Computed values

[r2SCAN] amorphous InGaZnO4 generated with a cooling rate of 270 K/ps, O atom (bonded to 2 Ga and 1 Zn; 2.70 Å from the defect) at an O vacancy holding one H (charge +1; as H on metal; the missing O was bonded to 2 In, 1 Ga and 1 Zn; nearest metals In at 2.0 Å, Zn at 2.2 Å, In at 2.8 Å, Ga at 3.3 Å and Ga at 3.5 Å) (remark: such values missed their lab check; a learned potential made the glass; includes a lasting rearrangement of the glass): quadrupole coupling C_Q of ¹⁷O = 5.19 MHz, field-gradient asymmetry η = 0.39